| Formula | Case | Theory | Remark | Initial-state Bader charge of Br (no core hole) [e] | QTAIM charge of Br in the presence of the core hole, including the hole's charge [e] | Adsorbate's uptake of Bader electrons in response to core ionisation (overstates the charge transfer) |
|---|---|---|---|---|---|---|
| bare monoclinic HfO2(-111) | Br atom (in Br3Si; bonded to Si) of reacted SiBr4 (split into Br3Si (on Hf and O) and Br (on Hf)), coverage 0.76 per nm² | r2SCAN on r2SCAN+rVV10 geometries | other products may be lower | -0.65 | 0.09 | 0.14 |